Simulation summary

| crystal | space group | case | functional | result |
|---|---|---|---|---|
| MgGa3 | I4/mmm | - | r2SCAN-L | density of electronic states g(E) within roughly 0.4 eV on either side of the Fermi level 0.348 states/eV per atom |
| Hf4Co7Ge6 | Im-3m | vanadium incorporated on the cobalt sublattice (6-fold site), 1 in 14 | PBEsol | density of electronic states g(E) within roughly 0.4 eV on either side of the Fermi level 0.517 states/eV per atom |
| ScPdNi2 | P4/mmm | neutral Ni vacancy, 32-atom cell | r²SCAN | density of electronic states g(E) within roughly 0.4 eV on either side of the Fermi level 0.652 states/eV per atom; DOS spin polarization near E_F -51.14 %; maximum spin magnetic moment on a single atom 0.468 μB |
| CoPtSe4 | - | neutral selenium antisite on the cobalt site in a sheet, 36-atom cell | r2SCAN+rVV10 | density of electronic states g(E) within roughly 0.4 eV on either side of the Fermi level 0.556 states/eV per atom |